First-principles data

amorphous InGaZnO4 of low density (5.24 g/cm³), O atom (bonded to 1 In, 1 Ga and 1 Zn at 1.82 to 2.16 Å), defect-free, quenched sample 7 / LAK on r2SCAN geometries (remark: such values missed their lab check; a learned potential made the glass) / electric quadrupole coupling constant C_Q of the O-17 nucleus: 3.39 MHz